{"formula": "ZnO (wurtzite), Mg content 16.7% of cation sites", "case": "(0001) epitaxial film, biaxial strain of +1%, alloy modelled by one Zn40Mg8O48 SQS, spatially uniform P reversal passing through hexagonal BN-like layers", "xc": "r2SCAN", "half the switched polarization along c [μC cm⁻²]": 79.1}